O dangling bond (backed by three Hf) with F in place of the O near the interface of amorphous HfO2 on monolayer WS2, z = 1.9 Å into amorphous HfO<sub>2</sub>, with z = 0 at interface 1; HISS (remark: one site in one model; not checked against measurements); passivation reaction energy (negative if exothermic) exchanging atoms with F2 molecules and O2 molecules (Fermi level at mid-gap of monolayer WS2) -2.03 eV